formula, symmetry, system, observed, theory, remark, net spin moment [μB/atom]
monoclinic IrRhCo2, Cm, -1% uniaxial strain along [010], -, WC, -, 0.58
Mn2FeNi3, Pmmm, -2% uniaxial strain along [100], -, GGA-PBEsol, -, 1.02
B2 CoFe, Pm-3m, -1.2% biaxial strain in the (001) plane, "unstrained CoFe (ordered CsCl type, Pm-3m): saturation moment per atom = 2.5 μB (298 K, atomically ordered, approximate value)", GGA-PBE, -, 2.22
orthorhombic AgFeGe2O6, C222, -, -, PBE+U, -, 0.00
monoclinic VNbO4, P2_1/c, -, -, HSEsol, -, 0.33
cubic NbWCo4, F-43m, -, -, AM05, -, 0.08
WCo3PtPd3, P-4m2, -, -, r²SCAN, -, 0.48
CuNi, P-6m2, -, -, GGA-PBEsol, doubtful, 0.05
alpha-ferric oxide, -, "+4.5% biaxial strain in the (0001) plane, other dimensions held", "unstrained Fe2O3 (α (hematite), R-3c): saturation moment per atom = 0.002 μB (in a saturating field, along perpendicular to [111], weak ferromagnetic moment of canted antiferromagnet)", r²SCAN, -, 0.00
rhombohedral cobalt titanate, R-3, -, -, PBE0, -, 0.60
HfTiCl6, P312, at 3 GPa, -, DFT-LDA, -, 0.24
CdNi2Br6, -, "freestanding sheet, -2% uniaxial strain in its plane, at right angles to a shortest lattice vector", -, DFT-LDA, -, 0.44
K2MnFeF8, P21/c, -, -, r²SCAN, -, 0.08
VTaGe2, R-3m, -, -, GGA-PBE, -, 0.22
orthorhombic CaCr3O7, Pmmn, -, -, PBE+U, -, 0.55
tetragonal Ru3Co2Ni, P4/mmm, on the lattice of Fe3Co2Ni, -, PW91, -, 0.51